Crystal & Symmetry & Method & Result \\
\hline
CsHI & Immm & r2SCAN+rVV10 & computed band gap Eg 4.5 eV \\
GaMoF6 & R-3 & r2SCAN+U & elastic constant C15 -12.6 GPa \\
NiFe2Cl8 & C2/m & r2SCAN+U+rVV10 & average QTAIM charge of Ni 1.18 e; average QTAIM charge of Fe 1.60 e; average QTAIM charge of Cl -0.55 e \\
Zr6RuCu5 & Cmmm & r2SCAN & N(EF) 0.84 per eV per atom \\